Calculated properties

## parkerite-type Pd3Bi2Se2
r2SCAN results
energy of formation: -0.38 eV/atom

## Pr4O4S3 (space group #38)
HSE06 results
energy of formation: -2.89 eV/atom

## Rb2Ti2As2H (space group I4/mmm)
r2SCAN+rVV10 results
energy of formation: -0.71 eV/atom

## RhSb (space group Pnma)
PBEsol results
energy of formation: -0.50 eV/atom

## CsRaPt4 (space group #216)
r2SCAN+rVV10 results
energy of formation: -0.40 eV/atom

## Na2Y3Au4 (space group #139)
r2SCAN+rVV10 results
energy of formation: -0.67 eV/atom

## BiAsO4 (space group #141)
r2SCAN+D4 results
energy of formation: -1.46 eV/atom
lab value: BiAsO4 (phase not stated): formation enthalpy -795.21 kJ/mol (298.15 K)

## Nd2Ti2O7 (space group #227)
r2SCAN results
energy of formation: -3.55 eV/atom